Computed values

PET-OMAD-S+D3(BJ) (machine-learned potential) gives a sheet of PbZnSeTe (double layer, 180° relative rotation, Se facing a hollow of the other layer) a bilayer binding energy of 0.529 J/m². LDA gives a sheet of Ag2BrI (double layer, 180° relative rotation, I facing a hollow of the other layer) a bilayer binding energy of 0.169 J/m². rev-vdW-DF2 gives a sheet of HfSSe (two layers, parallel, Se over S) a bilayer binding energy of 0.195 J/m².